{"compound": "BiInS3", "space_group": "P21/m", "method": "r2SCAN+rVV10 shifted to the HSE06 gap", "theoretical blueshift of the absorption onset from the bandgap [eV]": 0.39, "direct optical absorption onset E_onset at 10 μm⁻¹ [eV]": 2.70, "α_direct at λ = 589 nm [per μm]": 0.00, "ideal solar cell efficiency for a 0.5 μm thick absorber with direct absorption only [%]": 13.5}
{"compound": "PbLi2SiSe3S", "space_group": "No. 8", "method": "r2SCAN shifted to the HSE06 gap", "theoretical blueshift of the absorption onset from the bandgap [eV]": 0.09, "direct optical absorption onset E_onset at 10 μm⁻¹ [eV]": 2.82, "α_direct at λ = 589 nm [per μm]": 0.00, "ideal solar cell efficiency for a 0.5 μm thick absorber with direct absorption only [%]": 9.3}
{"compound": "ZrNaCs2I6", "space_group": "No. 12", "method": "r2SCAN+rVV10 shifted to the HSE06 gap", "theoretical blueshift of the absorption onset from the bandgap [eV]": 0.23, "direct optical absorption onset E_onset at 10 μm⁻¹ [eV]": 3.89, "α_direct at λ = 589 nm [per μm]": 0.22, "ideal solar cell efficiency for a 0.5 μm thick absorber with direct absorption only [%]": 11.1}
{"compound": "PaTmS4", "space_group": "No. 10", "method": "r2SCAN+rVV10 shifted to the HSE06 gap", "remark": "4f levels left out", "theoretical blueshift of the absorption onset from the bandgap [eV]": 0.32, "direct optical absorption onset E_onset at 10 μm⁻¹ [eV]": 3.04, "α_direct at λ = 589 nm [per μm]": 0.00, "ideal solar cell efficiency for a 0.5 μm thick absorber with direct absorption only [%]": 7.7}
{"compound": "CdBa2As2", "space_group": "No. 36", "method": "r2SCAN+rVV10 shifted to the HSE06 gap", "theoretical blueshift of the absorption onset from the bandgap [eV]": 0.22, "direct optical absorption onset E_onset at 10 μm⁻¹ [eV]": 2.15, "α_direct at λ = 589 nm [per μm]": 9.0, "ideal solar cell efficiency for a 0.5 μm thick absorber with direct absorption only [%]": 26.4}
{"compound": "Rb2TlTaS4", "space_group": "I-4", "method": "r2SCAN+rVV10 shifted to the HSE06 gap", "theoretical blueshift of the absorption onset from the bandgap [eV]": 0.23, "direct optical absorption onset E_onset at 10 μm⁻¹ [eV]": 3.27, "α_direct at λ = 589 nm [per μm]": 0.00, "ideal solar cell efficiency for a 0.5 μm thick absorber with direct absorption only [%]": 6.5}
{"compound": "ScZnCsTe2Se", "space_group": "No. 63", "method": "r2SCAN+rVV10 shifted to the HSE06 gap", "theoretical blueshift of the absorption onset from the bandgap [eV]": 0.05, "direct optical absorption onset E_onset at 10 μm⁻¹ [eV]": 2.30, "α_direct at λ = 589 nm [per μm]": 6.0, "ideal solar cell efficiency for a 0.5 μm thick absorber with direct absorption only [%]": 25.3}
{"compound": "In3Dy2NdSe6", "space_group": "No. 12", "method": "r2SCAN+rVV10 shifted to the HSE06 gap", "remark": "4f levels left out", "theoretical blueshift of the absorption onset from the bandgap [eV]": 1.01, "direct optical absorption onset E_onset at 10 μm⁻¹ [eV]": 2.82, "α_direct at λ = 589 nm [per μm]": 1.6, "ideal solar cell efficiency for a 0.5 μm thick absorber with direct absorption only [%]": 9.0}
{"compound": "ordered W0.75Mo0.25TeSe", "space_group": "No. 156", "method": "r2SCAN shifted to the HSE06 gap + SOC", "theoretical blueshift of the absorption onset from the bandgap [eV]": 0.88, "direct optical absorption onset E_onset at 10 μm⁻¹ [eV]": 1.65, "α_direct at λ = 589 nm [per μm]": 19, "ideal solar cell efficiency for a 0.5 μm thick absorber with direct absorption only [%]": 5.1}
{"compound": "K2GaSbBr6", "space_group": "R3", "method": "r2SCAN shifted to the HSE06 gap + SOC", "theoretical blueshift of the absorption onset from the bandgap [eV]": 0.17, "direct optical absorption onset E_onset at 10 μm⁻¹ [eV]": 2.09, "α_direct at λ = 589 nm [per μm]": 11, "ideal solar cell efficiency for a 0.5 μm thick absorber with direct absorption only [%]": 28.0}
{"compound": "CsKCuBr4", "space_group": "P21/m", "method": "r2SCAN+rVV10 shifted to the HSE06 gap", "theoretical blueshift of the absorption onset from the bandgap [eV]": 0.08, "direct optical absorption onset E_onset at 10 μm⁻¹ [eV]": 1.68, "α_direct at λ = 589 nm [per μm]": 1.4, "ideal solar cell efficiency for a 0.5 μm thick absorber with direct absorption only [%]": 26.9}
{"compound": "Ag5PmBa2S6", "space_group": "No. 12", "method": "r2SCAN shifted to the HSE06 gap", "remark": "4f levels left out", "theoretical blueshift of the absorption onset from the bandgap [eV]": 0.32, "direct optical absorption onset E_onset at 10 μm⁻¹ [eV]": 3.25, "α_direct at λ = 589 nm [per μm]": 0.00, "ideal solar cell efficiency for a 0.5 μm thick absorber with direct absorption only [%]": 11.1}
{"compound": "Tl3BSe3", "space_group": "P21/m", "method": "r2SCAN+rVV10 shifted to the HSE06 gap", "theoretical blueshift of the absorption onset from the bandgap [eV]": 0.63, "direct optical absorption onset E_onset at 10 μm⁻¹ [eV]": 2.33, "α_direct at λ = 589 nm [per μm]": 2.8, "ideal solar cell efficiency for a 0.5 μm thick absorber with direct absorption only [%]": 17.5}
{"compound": "PdGeTe3", "space_group": "No. 12", "method": "r2SCAN+rVV10 shifted to the HSE06 gap", "theoretical blueshift of the absorption onset from the bandgap [eV]": 0.41, "direct optical absorption onset E_onset at 10 μm⁻¹ [eV]": 1.52, "α_direct at λ = 589 nm [per μm]": 41, "ideal solar cell efficiency for a 0.5 μm thick absorber with direct absorption only [%]": 18.0}
{"compound": "Li3Sm2YTe6", "space_group": "C2/m", "method": "r2SCAN+rVV10 shifted to the HSE06 gap", "remark": "4f levels left out", "theoretical blueshift of the absorption onset from the bandgap [eV]": 1.28, "direct optical absorption onset E_onset at 10 μm⁻¹ [eV]": 2.78, "α_direct at λ = 589 nm [per μm]": 0.00, "ideal solar cell efficiency for a 0.5 μm thick absorber with direct absorption only [%]": 4.5}
{"compound": "RuCoSr3O6", "space_group": "No. 15", "method": "r2SCAN+U shifted to the HSE06 gap", "theoretical blueshift of the absorption onset from the bandgap [eV]": 0.10, "direct optical absorption onset E_onset at 10 μm⁻¹ [eV]": 3.85, "α_direct at λ = 589 nm [per μm]": 0.00, "ideal solar cell efficiency for a 0.5 μm thick absorber with direct absorption only [%]": 15.3}